Simulation summary

compound	symmetry	theory	remark	result
HfZr₃AlN₃	P6̄m2	r2SCAN	-	density of electronic states g(E) within roughly 0.4 eV on either side of the Fermi level 0.246 states/eV per atom
CdZn3S2Se2	P3m1	PBE	doubtful	low-frequency dielectric constant 10.7